DFT results

monoclinic ScHf₂Zr₃N₆ (0 1 0) [C2/m, monoclinic] (t_film = 14.4 Å) was studied in PBEsol, where its specific surface energy equals 3.12 J/m². Within PBEsol, the (101) surface of FeIr4Zn [P4/mmm] (10.5 Å film) (remark: not the ground state) is found to have a specific surface energy of 2.67 J/m². The (001) surface of Fe2Ir [C2/m] (5.8 Å film) was studied in SevenNet-0 (machine-learned potential), where its specific surface energy equals 1.81 J/m². tetragonal Ag₂AlBO₄ (1 0 0) [I-4, tetragonal] (t_film = 7.2 Å) was studied in r2SCAN, where its specific surface energy equals 1.56 J/m². Within rigid-ion Morse (force field), K2NiF4-type C2S (0 0 1) (t_film = 11.6 Å) is found to have a specific surface energy of 0.98 J/m². The (10-11) surface of Pt7Ag6 [R-3m] (9.0 Å film) was studied in LDA (remark: doubtful: it includes the strain energy of another functional's geometry), where its specific surface energy equals 1.79 J/m². Within MEAM (force field), trigonal FeCoNi₂ (11-20) [P-3m1, trigonal] (t_film = 4.9 Å) is found to have a specific surface energy of 2.07 J/m². Within PBEsol, monoclinic cobalt phosphosulfide (1 0 0) [P2₁/c, monoclinic] (t_film = 10.7 Å) is found to have a specific surface energy of 0.87 J/m². monoclinic Tl₅Cl₃Br₂ (0 1 0) [C2/m, monoclinic] (t_film = 8.8 Å) was studied in PET-OMat-S (machine-learned potential), where its specific surface energy equals 0.11 J/m². tetragonal Rh₅Al (1 1 0) [P4/mmm, tetragonal] (t_film = 7.7 Å) was studied in r2SCAN, where its specific surface energy equals 2.41 J/m². The (111) surface of MnSb2 [Pa-3] (7.5 Å film) was studied in HSE06 (remark: doubtful: it includes the strain energy of another functional's geometry), where its specific surface energy equals 0.53 J/m². cubic LaRhSi (0 0 1) [P2₁3, cubic] (t_film = 12.7 Å) was studied in HSE12s+SOC (remark: doubtful: it includes the strain energy of another functional's geometry), where its specific surface energy equals 1.44 J/m². tetragonal NiAgCu₂ (1 0 0) [I4/mmm, tetragonal] (t_film = 7.5 Å) was studied in WC (remark: doubtful: it includes the strain energy of another functional's geometry), where its specific surface energy equals 1.88 J/m². Within PBEsol, hexagonal KAg₂ (10-10) [P6₃/mmc, hexagonal] (t_film = 5.0 Å) is found to have a specific surface energy of 0.37 J/m². orthorhombic PtAu (1 0 0) [Cmmm, orthorhombic] (t_film = 9.7 Å) was studied in r2SCAN, where its specific surface energy equals 1.86 J/m². trigonal Zr₄Sn₂CN (11-20) [P-3m1, trigonal] (t_film = 5.0 Å) was studied in PBEsol, where its specific surface energy equals 1.90 J/m².